DFT results

We ran DFT-PBEsol on a neutral Zn-site vacancy (VZn) in spinel ZnCo₂O₄ (28-atom supercell, elemental reference states) and found that its E_form is 3.0 eV.
When the (001) facet of Ag₄SnSe₅ (space group I4/m) (slab thickness = 8.2 Å) is calculated with DFT-PBEsol, the density of states within about 0.2 eV of the Fermi energy is 0.563 states/eV per atom.
We ran DFT-PBEsol on the (010) surface of Y2ScAu (space group Imm2) (12.7 Å film) and found that its density of states within about 0.2 eV of the Fermi energy is 1.478 states/eV per atom.
When Mn substituting for Mg (MnMg) (next to 3 In, 3 Ir, 4 Mg and 1 Ni) in Mg₄IrNiIn₂ (space group P6̄m2) (1 out of 16) is calculated with DFT-HSE06 (remark: doubtful: it includes the strain energy of another functional's geometry), the substitution energy is 0.2 eV.
We ran DFT-HSE06 on the (311) facet of CaF2-type NiSi₂ (slab thickness = 14.6 Å) and found that its computed band-gap energy is 0.0 eV.
When Y₃Ru₂Zn (space group P4/mmm) is calculated with WC (remark: doubtful: it includes the strain energy of another functional's geometry), the formation energy from the elements is -0.4 eV per atom.
When the (112̄0) facet of KLiMnCl₆ (space group P312) (slab thickness = 9.3 Å) is calculated with PET-OMat-S (machine-learned potential), the specific surface energy is 0.2 J m-2.
When the (10-10) surface of Sr5Mg (space group R32) (8.1 Å film) is calculated with DFT-r2SCAN, the work function is 2.6 eV.
When MgSc₃S (space group Pm3̄m) is calculated with DFT (LDA), the VRH Poisson's ratio is 0.233.
We ran DFT-r2SCAN on a neutral Cd-site vacancy (VCd) (site 2 of 3) in Mg₂Cd₄S₃Se₃ (space group P2/m) (24 atoms per supercell) and found that its mean outward displacement of first-shell atoms from the defect site is 0.052 Å and its maximum host-atom displacement Δr_max is 0.112 Å.
When In₂SeS (space group Imm2) is calculated with r²SCAN+rVV10, the reciprocal of the direction-averaged inverse hole effective mass is 0.284 m_0.
We ran DFT-HSE06 on the (100) facet of BaGa₂Ge₂ (space group Cmcm) (slab thickness = 8.8 Å) and found that its density of states within about 0.2 eV of the Fermi energy is 0.242 states/eV per atom.
We ran r²SCAN+rVV10 on Ag4Ta3NbO12 (space group Im-3m) and found that its mean atomic volume is 12 Å³ per atom.
When I substituting for Se (ISe) (next to 4 Hg) in Hg₂ZnSe₃ (space group P3m1) (1 out of 12) is calculated with r²SCAN+D3(BJ)-ATM, the computed highest occupied to lowest unoccupied eigenvalue gap is 0.000 eV.
When the (001) facet of SrIr₄Ga₂Ge₄ (space group I4̄2m) (slab thickness = 13.4 Å) is calculated with SevenNet-0 (machine-learned potential), the specific surface energy is 0.8 J m-2.
When the (100) facet of Ca₄Zn₃In (space group I4/mmm) (slab thickness = 7.8 Å) is calculated with DFT (LDA), the density of states within about 0.2 eV of the Fermi energy is 0.817 states/eV per atom.
We ran MACE-MPA-0 (machine-learned potential) on the (110) facet of CaMgLa₂ (space group P4mm) (slab thickness = 7.8 Å) and found that its specific surface energy is 0.6 J m-2.
When SnTe₂ (space group P6₃mc) is calculated with optB88-vdW (remark: doubtful: it relaxed to a cell whose proportions differ from the given one's by over 8%), the density of states within about 0.4 eV of the Fermi energy is 0.662 states/eV per atom.
When S substituting for C (SC) in Al₄CO₄ (space group Cmc2₁) (1 out of 4) is calculated with PET-OMat-S (machine-learned potential), the substitution energy is 2.3 eV.
When a neutral Ag antisite on the Al site (AgAl) in Au₂Ag₅Al (space group Pbam) (32-atom supercell, elemental reference states) is calculated with DFT-r2SCAN (remark: doubtful), the E_form is 0.4 eV.
We ran DFT-PBEsol on a (10-10) film of Zr6CO2 (about 15 Å thick (on the ordered crystal's own axes), with Se for the outermost O) and found that its density of states within about 0.2 eV of the Fermi energy is 0.866 states/eV per atom.
When the (010) surface of Cu4ZnAl (space group C2/m) (5.2 Å film) is calculated with DFT-r2SCAN, the work function is 4.3 eV.
When the (100) facet of Y₄AsTe₃ (space group I4/mmm) (slab thickness = 9.0 Å) is calculated with r²SCAN+SOC, the work function is 2.8 eV.
We ran SevenNet-l3i5 (machine-learned potential) on a neutral Ti vacancy in a sheet of GeTiTe3 (30-atom cell, from the pure elements) and found that its E_form is 2.3 eV.